crystal, system, functional, remark, result
Q³ α-cristobalite SiO2(101) surface (4.9 SiOH nm⁻²), "band of the umbrella of CH3 bonded to O (2 modes per cell) at the reacting site after the step O-Hf(OMe)3* + H2O → O-Hf(OH)(OMe)2* + MeOH (earlier: Hf(OMe)4 monomer binds at O-H and loses OMe as MeOH), slab model with a cell area of 1.6 nm²", rev-vdW-DF2, not checked against measurements; the product may have lower forms, per-cell infrared absorption intensity for light polarized normal to the surface 1.2 km/mol
ZnO (zinc(II) oxide), "Au_Zn center, most stable configuration of each charge state", HSE06, not checked against measurements, "ΔE_f (q = 0) at a hydrostatic volume change ΔV/V_0 = -1.5% 98 meV; ΔE_f (q = 0) at a hydrostatic volume change ΔV/V_0 = +1.5% -98 meV; E_form(ε_biax = +2%) − E_form(ε_biax = 0), (001) plane, q = 0 -260 meV; E_form(ε = -1%) − E_form(ε = 0), uniaxial σ ∥ [100], q = 0, lowest-energy orientation 17 meV; E_form(ε = +1%) − E_form(ε = 0), uniaxial σ ∥ [100], q = 0, lowest-energy orientation -69 meV"
amorphous gallium-zinc oxide (1:1 Ga:Zn), "O atom (neighbours Ga at 1.88 Å (which has 4 O), Ga at 1.91 Å (4 O), Zn at 1.91 Å (3 O); 2.35 Å from the defect) at an O vacancy (charge +2; the missing O was bonded to 1 Ga and 3 Zn; nearest metals Ga at 2.1 Å, Zn at 2.2 Å, Zn at 2.3 Å, Zn at 2.4 Å and Zn at 3.7 Å)", r²SCAN, such values missed their lab check; a learned potential made the glass, ¹⁷O C_Q 6.38 MHz; electric field gradient asymmetry parameter 0.70
interstitial O atom in the vicinity of the a-HfO2/a-InGa3Zn2O8 interface, "d = 0.7 Å from interface 1 into a-HfO2, bonding: 1 O (q = +2), 2 Hf + 2 Zn (q = -2)", HSE06, one site in one model; a metastable level; includes a wider rearrangement of the stack; this method missed its lab check; includes rebonding, optical (vertical) transition level ε_opt(-1→-2) with respect to the valence band maximum of amorphous InGa3Zn2O8 3.40 eV; Franck-Condon shift in the final state of the -1 → -2 charge transition 1.86 eV; mass-weighted distortion ΔQ (-1/-2) 9.5 amu^½ Å
an N dangling bond (backed by two Ga and one Al) with added F near the interface of Si3N4 on the polar faces of Al0.25Ga0.75N, "1.1 Å into the Al0.25Ga0.75N from interface 2, the N face, (000-1), of Al0.25Ga0.75N against Si3N4", HSE06, one site in one model, "total spin magnetic moment (q = +2) 0.00 Bohr magnetons; shortest interatomic distance from the F atom to a bonded neighbour, N, charge state +2 1.441 angstrom; partial charge of the fluorine atom from intrinsic atomic orbitals, charge state +2 -0.23 e"
vapor-phase conversion of Co(CH2CHCH2)(CO)3 to Co(CH3CH(CH3)O)(CO)3 by protonolysis with CH3CH(CH3)OH (byproduct CH3CHCH2), -, transition-state theory with Eckart tunneling on ωB97M-V//ωB97X-D3(BJ), "this method missed its lab check on rates; needs a change of spin, so may be far slower; another path, which needs no crossing of spins, may set the rate", "log10 k (k in cm³ molecule⁻¹ s⁻¹, 100 °C, triplet path, high-pressure limit) -27.1; log10 k (k in cm³ molecule⁻¹ s⁻¹, 200 °C, triplet path, high-pressure limit) -24.4; log10 k (k in cm³ molecule⁻¹ s⁻¹, 300 °C, triplet path, high-pressure limit) -22.5; log10 k (k in cm³ molecule⁻¹ s⁻¹, 400 °C, triplet path, high-pressure limit) -21.2"
perovskite-type CaTiO3 with 2 Er on the Ti sublattice and 1 vacancy on the O sublattice per 8 formula units, "most favorable arrangement found, cell and ions relaxed, space group P1, pseudo-cubic axes with a ≤ b ≤ c, monodomain fixed-strain response at 0 K", r2SCAN+rVV10 with PBEsol's Born charges and ε∞, "this method missed its lab check; the cell is polar, so this may be a frozen ferroelectric's response; r2SCAN+rVV10 overestimates undoped CaTiO3's permittivity", "a-axis large-signal dielectric constant κ for a ±1 MV/cm field swing 51.7; field-induced polarization along a at 1 MV/cm (stiffer sense) 4.47 μC/cm²; W_st (1 MV/cm, E ∥ a, stiffer sense) 2.36 J/cm³; P(1 MV/cm) − P(0) along a in the softer sense 4.51 μC/cm²; dielectric energy density under 1 MV/cm applied in the more polarizable sense along a 2.36 J/cm³"
otherwise H-covered Si(001)-2×1, "reaction Ge2H5* + H* → GeH2* + GeH4(g) (elimination from an adsorbed fragment; the group's GeH3 leaves with the other site's H, and its Ge atom bonds to that site) at the two atoms of one dimer (Ge-Ge2H5 and Ge-H), 2.36 nm² cell", rev-vdW-DF2//r2SCAN+rVV10, not checked against measurements, activation barrier (largest energy increase from a minimum to a saddle) 2.08 eV